Within TASK, an interfacial O-vacancy–NH complex at the amorphous Al2O3/β-Ga2O3(-201) interface (1.1 Å into the β-Ga2O3 from interface 1) (remark: one site in one model; shallow levels aren't counted; the passivant doesn't stay bonded at the defect; includes a wider rearrangement of the stack) is found to have a stable charge state at EF = VBM of β-Ga2O3 of 2 e and a preferred charge state for Fermi level at CBM (β-Ga2O3) of 0.00 e.